DFT results

rev-vdW-DF2//r2SCAN+rVV10 predicts that the etch step (*N)SiF3 + HF(g) + HF(g) → *NH + HF(g) + SiF4(g) (HF breaking the last Si-N back bond, with a second HF as the proton's relay; once the site has reacted with 2 HF; the site also has a dative bond) on β-Si₃N₄(0001) surface with 6.0 NH₂ and 6.0 NH groups per nm² (simulation cell with a 1.50 nm² cross-section parallel to the surface) (remark: not checked against measurements; a proton is already shared or passed in the adsorbed state; other bonds change too; the reference surface relaxed to a lower form) has a total co-adsorption energy of the two molecules in the initial state, negative for binding of -1.58 eV.
RPBE//r2SCAN+rVV10 predicts that the etch step (*O)SiF3 + HF(g) + iPrOH(g) → *OH + CH3(CH(CH3)(OH))(g) + SiF4(g) (HF breaking the last Si-O back bond, with iPrOH as the proton's relay; once the site has reacted with 1 HF) on hydroxylated α-quartz SiO₂(0001) surface with a geminal silanol density of 9.7 OH/nm² (simulation cell with a 1.44 nm² cross-section parallel to the surface) (remark: not checked against measurements) has a total co-adsorption energy of the two molecules in the initial state, negative for binding of -0.62 eV, a reaction energy at infinite separation of both reactants and products of -1.08 eV, a reaction energy before product desorption, relative to the separated reactants of -0.08 eV and an energy to desorb both gaseous products of -1.00 eV.
RPBE//r2SCAN+rVV10 gives the etch step (*Si)(*SiH)SiF2 + HF(g) + HF(g) → (*Si)SiF3 + *SiH2 + HF(g) (HF breaking the Si-Si chain bond, with a second HF as the proton's relay; once the site has reacted with 1 HF) on Si(110) with a monolayer of H (one on each outermost Si atom) (computational cell spanning 1.25 nm² in the surface plane) (remark: not checked against measurements) an energy change on co-adsorbing the two unreacted molecules (negative means bound) of -0.27 eV and a ΔE on going from isolated reactants to isolated products at the preferred site among those tested of -0.19 eV.
rev-vdW-DF2//r2SCAN+rVV10 gives the etch step (*Ge)(*GeH)2GeF + HF(g) + NH3(g) → (*GeH)2GeF2 + *GeH + NH3(g) (HF breaking the Ge-Ge back bond, with NH3 as the proton's relay) on Ge(110), with one H on each top Ge atom (1.36 nm² cell) (remark: not checked against measurements) an energy change on co-adsorbing the two unreacted molecules (negative means bound) of -1.04 eV, an energy of reaction for infinitely separated reactants and products of 0.00 eV, an energy of the adsorbed products relative to the separated reactants of -0.29 eV and a desorption energy E_des of the volatile product of 0.29 eV.